First-principles data

crystal  system  functional  remark  core-level F 1s binding-energy shift (relative to F bonded to Xe in gaseous XeF2) [eV]
hydroxylated anatase TiO2(001) at a terminal OH coverage of 4.7 nm⁻²  F atom (bonded to Xe; accepting an H bond from O) of intact adsorbed XeF2, coverage 0.78 per nm²  PBEsol ΔSCF on r²SCAN+rVV10 geometries  not checked against measurements; the real surface's full reconstruction is left out; at best metastable, as a reacted form is lower; less sure, as electrons probably drifted into a level that the hole pulls down  -0.86